{"compound": "ZrLi intermetallic", "space_group": "P4/nmm", "system": "(100)-oriented surface, 6.0 Å film", "method": "LDA", "mean density of states in a window of roughly ±0.2 eV centred on E_F [states/eV per atom]": 1.173}
{"compound": "RuCoAl2 intermetallic", "space_group": "P21", "system": "(001)-oriented surface, 9.3 Å film", "method": "GGA-PBE", "mean density of states in a window of roughly ±0.2 eV centred on E_F [states/eV per atom]": 1.079}
{"compound": "HfSi (hafnium silicide)", "system": "slab model of the (100) surface, about 14 Å thick", "method": "GGA-PBE", "mean density of states in a window of roughly ±0.2 eV centred on E_F [states/eV per atom]": 0.484}
{"compound": "CrB-type ZrNi", "system": "(001)-oriented surface, 6.1 Å film", "method": "PW91", "mean density of states in a window of roughly ±0.2 eV centred on E_F [states/eV per atom]": 1.060}
{"compound": "TiZrN2 (titanium zirconium nitride)", "space_group": "P4/mmm", "system": "(110)-oriented surface, 11.0 Å film", "method": "r²SCAN", "mean density of states in a window of roughly ±0.2 eV centred on E_F [states/eV per atom]": 0.433}
{"compound": "Ag2In3 intermetallic", "space_group": "P-3m1", "system": "(10-10)-oriented surface, 8.1 Å film", "method": "GGA-PBEsol", "remark": "doubtful", "mean density of states in a window of roughly ±0.2 eV centred on E_F [states/eV per atom]": 0.337}
{"compound": "HfNiSi (hafnium nickel silicide)", "system": "slab model of the (110) surface, about 10 Å thick (on the ordered crystal's own axes), with Sc for the outermost Hf", "method": "GGA-PBE", "mean density of states in a window of roughly ±0.2 eV centred on E_F [states/eV per atom]": 0.567}
{"compound": "MoGe2 (molybdenum germanide)", "space_group": "Pnma", "system": "(100)-oriented surface, 12.6 Å film", "method": "LDA", "mean density of states in a window of roughly ±0.2 eV centred on E_F [states/eV per atom]": 0.483}
{"compound": "LiMg2Pt intermetallic", "space_group": "Fm-3m", "system": "(110)-oriented surface, 9.0 Å film", "method": "r²SCAN", "mean density of states in a window of roughly ±0.2 eV centred on E_F [states/eV per atom]": 0.401}
{"compound": "TaW intermetallic", "space_group": "Cmme", "system": "(110)-oriented surface, 9.2 Å film", "method": "GGA-PBEsol", "mean density of states in a window of roughly ±0.2 eV centred on E_F [states/eV per atom]": 0.994}
{"compound": "Pt2AgCu4Al3 intermetallic", "space_group": "Cm", "system": "(010)-oriented surface, 6.3 Å film", "method": "GGA-PBE", "mean density of states in a window of roughly ±0.2 eV centred on E_F [states/eV per atom]": 0.454}
{"compound": "half-Heusler MgAgSb", "system": "(110)-oriented surface, 9.2 Å film", "method": "r²SCAN", "mean density of states in a window of roughly ±0.2 eV centred on E_F [states/eV per atom]": 0.086}